compound	space group	system	theory	result
Ac2SeTeH2	P-3m1	-	GGA-PBEsol	minimum optical phonon frequency ω_min at the Γ point (imaginary modes negative) 71.81 cm-1; average electronic part of the relative permittivity 8.022; directionally averaged long-wavelength refractive index 2.832; optical anisotropy Δn (n_e − n_o) -0.003
Au8Sn3	C2/m	-	GGA-PBEsol	near-Fermi-level density of states (DOS, window half-width ≈ 0.4 eV) 0.329 states/eV per atom
HfSn2PtS8	P3m1	+1.2% biaxial strain in the (0001) plane	r2SCAN+rVV10	a-axis length 3.663 Å; length of lattice vector c 22.98 Å; density 5.394 g/cm3; avg. NN distance r_NN 2.526 Å; minimum first-shell distance around Sn 2.571 Å; longest Sn bond length in the first coordination shell 2.573 Å
Co3Pd	P63/mmc	spins ferromagnetic	r²SCAN	near-Fermi-level density of states (DOS, window half-width ≈ 0.2 eV) 0.537 states/eV per atom; spin polarization near E_F -51.39 %; maximum atom-resolved spin moment 1.979 μ_B
BiGaTeO6	P312	-	GGA-PBEsol	Θ_D (elastic) 425.3 K
In4Al3P5Bi2	R3m	-	v2-sregTM	calculated band gap 0.00 eV
ScMn3S4	R-3m	-	GGA-PBEsol	ΔE_f -0.85 eV/atom
vacancy-ordered double perovskite rubidium hexachloroplatinate	Fm-3m	-	r2SCAN+D3(BJ)-ATM	static k value 5.4
Li8Cu	I4/mmm	-	PET-OMat-S (machine-learned potential)	minimum optical phonon frequency ω_min at the Γ point (imaginary modes negative) 125.3 cm-1
Al4GaP5	I-4	-	DD-r2SCANH	calculated band gap 2.48 eV
SiH8	I-4m2	0.5 GPa	evGW@r2SCAN	calculated minimum direct band gap 12.32 eV
CoPd2	C2/m	ferromagnetic	HSE12s	near-Fermi-level density of states (DOS, window half-width ≈ 0.2 eV) 0.261 states/eV per atom; spin polarization near E_F -21.01 %; maximum atom-resolved spin moment 2.626 μ_B
Ag3Mn3VS8	R-3m	-	r²SCAN	near-Fermi-level density of states (DOS, window half-width ≈ 0.4 eV) 0.331 states/eV per atom; spin polarization near E_F 98.98 %; elastic stiffness c11 113.0 GPa; elastic stiffness c12 59.09 GPa; elastic stiffness c13 54.17 GPa; elastic stiffness c33 93.21 GPa
body-centered cubic tin	-	-	OFR2	near-Fermi-level density of states (DOS, window half-width ≈ 0.2 eV) 0.577 states/eV per atom; mean magnitude of the group velocity on the Fermi surface 14.76 10⁵ m/s
Nb2CoIr	Pmn21	-4.5% isotropic strain within the (010) plane	MS-B86bl	calculated band gap 0.00 eV
Mg4Nb2Se9	P63/m	-	MACE-MPA-0+D3(BJ) (machine-learned potential)	minimum optical phonon frequency ω_min at the Γ point (imaginary modes negative) -119.0 cm-1
Ta12Cu3Ni	I4/mmm	-	r²SCAN	calculated band gap 0.00 eV
Bi2Te3-type indium(III) telluride	R-3m	under uniaxial strain of +1.5% in the [11-20] direction	r2SCAN+D3(BJ)	near-Fermi-level density of states (DOS, window half-width ≈ 0.2 eV) 0.223 states/eV per atom; energy relative to the unstrained structure 1.256 meV atom⁻¹; applied uniaxial stress (σ > 0 for tension) 0.871 GPa
La5Cd2Sn	I4/mcm	cell parameters taken from La5Zn2Sn	HSE06	calculated band gap 0.00 eV
Y4CuAg2In	R-3m	cell parameters taken from La4CuAg2In	vdW-DF-C09	near-Fermi-level density of states (DOS, window half-width ≈ 0.2 eV) 0.898 states/eV per atom
BaCuZn3	Pm-3m	cell parameters taken from BaPtZn3	r²SCAN	avg. NN distance r_NN 2.648 Å; average of the 6 shortest interatomic distances from the Cu site 2.445 Å
Nb2RuIrO8	Imm2	-	MS1	ΔE_f -1.90 eV/atom
Co4NiPt4Cu	Cm	1.5 GPa	HSE06	near-Fermi-level density of states (DOS, window half-width ≈ 0.2 eV) 0.339 states/eV per atom; spin polarization near E_F -20.79 %; maximum atom-resolved spin moment 2.301 μ_B
CrSb2Se6	R3	-	HSE06	net magnetization 0.23 μB per atom